Calculated properties

| formula | symmetry | system | functional | electron affinity [eV] |
|---|---|---|---|---|
| SrTe2 | I4/mcm | (100) surface, t_film = 13.8 Å | PBEsol+D3 | 3.79 |
| scheelite strontium tungstate | I41/a | (101) surface, t_film = 4.9 Å | HSE06 | 1.57 |